Computed values

fluorinated α-Al2O3(1-102) (8.2 terminal + 8.2 bridging F nm⁻²), recoil ejection of AlF from the surface, outward normal recoil direction for the entire AlF unit, held by 3 Al-O and 2 Al-F bonds to the surface, Al 1.57 Å below the uppermost atom, 1.22 nm² slab at 0 K by PBEsol on r²SCAN geometries (remark: not checked against measurements) → energy cost of removing a neutral AlF group with both fragment and surface held rigid 10.37 eV